First-principles data

Be4Zn2Se5Te (P3m1)
functional: PET-OMat-S (machine-learned potential)
lowest optical phonon frequency at Γ (imaginary shown as negative): 39.29 cm⁻¹

Si6H16O4P2 (P-1, triclinic)
functional: SevenNet-0+D3(BJ) (machine-learned potential)
remark: doubtful: it relaxed to a cell whose proportions differ from the given one's by over 8%
lowest optical phonon frequency at Γ (imaginary shown as negative): 59.48 cm⁻¹

NbWSi2C4 (P3m1, trigonal)
functional: PET-OMAD-S (machine-learned potential)
lowest optical phonon frequency at Γ (imaginary shown as negative): 80.14 cm⁻¹

TaTi5Pt2 (P-4m2, tetragonal)
functional: PET-OMat-S (machine-learned potential)
lowest optical phonon frequency at Γ (imaginary shown as negative): 104.9 cm⁻¹